Ti4SnTe8 (I-4m2), neutral tellurium on the titanium site (TeTi), 26 atoms/cell by TM → density of states within about 0.4 eV of the Fermi level 0.606 states/eV per atom, spin polarisation near the Fermi level 21.21 %, net spin moment of the cell 2.682 μB, largest spin moment on one atom 0.836 μB